V_Si near the interface of SiO2 on the polar faces of 4H-SiC, model 3, interface 1 between SiO2 and the Si face, (0001), of 4H-SiC, site 0.6 Å into the 4H-SiC, bonded to 3 C and 1 O / r²SCAN (remark: one site in one model; includes a wider rearrangement of the stack; the same calculation in HSE06 missed its lab check) / transition level above valence band of 4H-SiC (-2/-3): 2.59 eV